Q: What does TM give for HfZrTaWSi$_{2}$ in Pmn2$_{1}$ (remark: doubtful: it includes the strain energy of another functional's geometry)?
A: The formation energy is -0.8 eV/atom.

Q: What does DFT-r2SCAN give for K2FeRuS6 in R3m?
A: The formation energy is -0.6 eV/atom.

Q: What does DFT-r2SCAN give for Mg$_{5}$HfAu$_{6}$ (100) in C2/m (film thickness 20.9 Å)?
A: The work function is 4.1 eV.

Q: What does DFT-HSE06 give for Co6Ga4Sn3Ge in C2?
A: The density of states within about 0.4 eV of the Fermi level is 0.198 states/eV per atom, the spin polarisation near the Fermi level is -1.25 % and the largest spin moment on one atom is 1.071 μB.

Q: What does WC give for SrAu$_{2}$In in R-3m?
A: The density of states within about 0.4 eV of the Fermi level is 0.453 states/eV per atom.

Task: estimate the MS0 result for Se substituting for S in Ti2InS in R3m (1 in 7).
Answer: density of states within about 0.4 eV of the Fermi level 0.720 states/eV per atom

Q: What does DFT-PBEsol give for Hf2FeNi6 in C2/m?
A: The density of states within about 0.4 eV of the Fermi level is 0.960 states/eV per atom, the spin polarisation near the Fermi level is -25.35 % and the largest spin moment on one atom is 1.944 μB.

Task: estimate the DFT-PBEsol result for Ba$_{2}$Sr$_{2}$Bi$_{2}$S in I4/mmm (remark: doubtful: the cell and its end members may not have kept one structure).
Answer: energy of mixing from Sr4Bi2S and Ba4Bi2S in the I4/mmm structure -80.16 meV/atom

Q: What does DFT (LDA) give for Ti$_{2}$CoPd in P4/mmm?
A: The density of states within about 0.2 eV of the Fermi level is 1.451 states/eV per atom, the mean Fermi velocity is 2.124 10⁵ m/s and the largest spin moment on one atom is 0.000 μB.

Q: What does DFT-HSE06 give for a (110) thin film of GdCu (ca. 12 Å thick)?
A: The magnetic moment is 3.8 μB/atom.

Q: What does DFT-HSE06 give for Cd$_{3}$Zn$_{2}$S$_{3}$Te$_{2}$ in I-4m2?
A: The calculated smallest direct gap is 1.485 eV.

Task: estimate the HISS+SOC result for HfZrSn (010) in Pnma (film thickness 9.6 Å).
Answer: density of states within about 0.2 eV of the Fermi level 0.791 states/eV per atom